First-principles data

crystal  symmetry  system  functional  density of states within about 0.4 eV of the Fermi energy [states/eV per atom]  maximum local spin moment [μ_B]
FeSbS$_4$  Cm  +6.75% shear strain between [010] and [001]  DFT-LDA  0.779  1.621